Simulation summary

We ran TASK on a sheet of VPt2S3Se3 (Cm) (2 layers) and found that its magnetic moment per atom is 0.11 μB per atom.
We ran r2SCAN on a (100) film of Au2Cu8Ge (about 13 Å thick (on the ordered crystal's own axes), with Hg for the outermost Au) and found that its mean density of states in a window of roughly ±0.2 eV centred on EF is 0.360 states/eV per atom.
When a neutral lanthanum monovacancy (V_La) in LaF₂I (R3̄m) (32 atoms per supercell) is calculated with rVV10, the net spin magnetization integrated over the cell is 1 μ_B and the largest local magnetic moment (spin contribution) is 0.218 μ_B.
We ran LDA on the (110) face of GaNi₂Mg (P4/mmm) (6.2 Å thick film) and found that its vacuum work function is 4.51 eV.
When the (110) face of AlIn₂P₃ (Cmc2₁) (11.9 Å thick film) is calculated with HSE06, the average distance from each atom to its closest neighbor is 2.428 Å, the slab thickness between the outermost nuclei is 11.58 Å and the closest atom–atom distance is 2.301 Å.
We ran DD-r²SCANH on lithium cyanide (LiCN) (Pnma) and found that its computed electronic band gap is 10.41 eV.
We ran r2SCAN on La9AlSn2 (P4/mmm) and found that its lattice parameter a is 5.028 Å and its unit-cell parameter c is 15.09 Å.
We ran PET-MAD-S 1.6 (machine-learned potential) on the (100) face of GaInBSb₃ (Imm2) (4.1 Å thick film) and found that its surface energy per unit area is 0.46 J/m^2.